Calculated properties

According to LMBJ, Mg2SSe (I-42d) has a computed band gap of 4.40 eV.

According to GGA-PBEsol, Pb3Se4 (Pbam) (remark: doubtful: it relaxed to a cell whose proportions differ from the given one's by over 8%) has a lowest optical phonon at the zone centre (negative if imaginary) of 21.74 cm⁻¹.

As measured, CsYZnSe3 (Cmcm) has a band gap of 2.29 eV (orthorhombic, single crystal, (001) face). According to HSE, CsYZnSe3 (Cmcm) has a computed band gap of 3.13 eV.

At the PET-OMAD-S (machine-learned potential) level, TaSi5Mo2Ru4 (I4/mmm) shows an elastic constant C44 of 102.4 GPa, a Poisson's ratio (Hill average) of 0.326, a longitudinal speed of sound in a polycrystal of 6.285 km/s, a transverse speed of sound in a polycrystal of 3.192 km/s and an elastic Debye temperature of 449.6 K.

According to MS0, YTiGe (P4/nmm) (at the lattice parameters of YZrGe) has a computed band gap of 0.00 eV.

According to HSE, Al3PO7 (R3m) has a computed band gap of 7.41 eV.

At the PET-OMAD-S (machine-learned potential) level, ordered In0.5Ga0.5P0.75Sb0.25 (Cmm2) (remark: without LO-TO splitting) shows a highest zone-center phonon frequency of 317 cm-1.

According to GGA-PBEsol, Cs2Mg2SnTe4 (C2/m) has a static dielectric constant of 21.1.

At the r²SCAN level, CaMnF6 (R-3m) (on the lattice of SrMnF6) shows a net magnetic moment of 0.38 μB/atom.

At the HSE level, Ca2Pd3As (R-3m) shows a computed band gap of 0.00 eV.

According to HSE06+D3(BJ), HfSnSe4 (P-3m1) (1/1 SL) has a computed band gap of 1.13 eV.

At the optB88-vdW level, K2VI3F (Immm) shows a net magnetic moment of 0.43 μB/atom.

At the GGA-PBEsol level, ordered Sc0.4Ga0.2Al0.4N (R3m) shows an elastic Debye temperature of 868.2 K.

At the GGA-PBEsol level, Ca2Hf3O8 (C2/m) (+2.25% [100]/[010] shear strain) shows a computed band gap of 4.09 eV.

According to PBEsol+D3, cubic AlP has a volume of 20.2 Å³/atom.

According to MACE-MPA-0+D3(BJ) (machine-learned potential), ordered NaCuS0.5Se0.5 (Amm2) has a lowest optical phonon at the zone centre (negative if imaginary) of -29.93 cm⁻¹.

At the r2SCAN+SOC level, Mg3Ir2RhAl3 (P-62m) shows a formation energy of -0.58 eV/atom.

According to rVV10, SrPb3O4 (Pm) has a formation energy of -1.66 eV/atom.

At the PET-OMat-S (machine-learned potential) level, Rb2NiO2 (I4/mmm) shows a highest zone-centre vibration of the computed cell of 761.8 cm⁻¹.

According to SCAN, RuB (P-6m2) has a density of states within about 0.2 eV of the Fermi level of 0.240 states/eV per atom and a mean Fermi velocity of 7.403 10⁵ m/s.

At the r²SCAN level, Na2InAlSeS3 (P1) shows a computed band gap of 3.05 eV.

According to HSE06+D3, CaClI (C2/m) (at 1 GPa) has a lattice constant a of 13.77 Å, a lattice constant b of 4.297 Å, a lattice constant c of 7.298 Å, a density of 3.362 g/cm³, a mean distance to the nearest neighbour of 2.852 Å and a shortest distance from I to its first shell of neighbours of 3.103 Å.

According to HSE, LaCdSi (P63/mmc) has a lowest optical phonon at the zone centre (negative if imaginary) of 68.13 cm⁻¹.

At the GGA-PBEsol level, Ti3NbAl4 (C2) (remark: doubtful: the average over energy may be far from the value at the Fermi level itself, and can even change the other way) shows a density of states within about 0.2 eV of the Fermi level of 0.788 states/eV per atom.

At the GGA-PBEsol level, NaLi2BiI6 (R3) shows an elastic Debye temperature of 127.6 K.

According to MEAM (force field), MnCo (Pmma) ((001) plane strained biaxially by +1%, remaining dimensions unchanged) has a lowest optical phonon at the zone centre (negative if imaginary) of 123.1 cm⁻¹.

According to r²SCAN, ordered Ba0.5Sr2.5SiO5 (Fmm2) (-1.2% (001) biaxial strain) has a volume of 14.5 Å³/atom.

According to GGA-PBEsol, NaRhTe2 (R-3m) has a formation energy of -0.54 eV/atom.

At the GGA-PBEsol level, Cs2PbF6 (P-3m1) (at 1.5 GPa) shows a lowest optical phonon at the zone centre (negative if imaginary) of 62.98 cm⁻¹, a mean electronic relative permittivity of 2.580, a long-wavelength refractive index (mean over directions) of 1.606 and a birefringence (extraordinary less ordinary index) of -0.028.

Measurements on ZnSe (F-43m) find a band gap of 2.7 eV (p-type). At the PBE0-1/3 level, cubic ZnSe (uniaxially strained by +3% along [001], zero transverse strain) shows a computed band gap of 3.50 eV.

According to r²SCAN, As2O2S (C2/c) (remark: doubtful: it relaxed to a cell whose proportions differ from the given one's by over 8%; without LO-TO splitting) has a highest zone-center phonon frequency of 679 cm-1.

According to GGA-PBEsol, Ta2PtAl3 (R-3m) (at the lattice parameters of Ta2CoAl3) has a resistivity from phonons at 300 K (in the basal plane) of 18.08 μΩ cm, a resistivity from phonons at 300 K (along c) of 12.07 μΩ cm, an electron-phonon coupling constant λ of 0.213 and an electrons' mean free path at 300 K of 10.43 nm.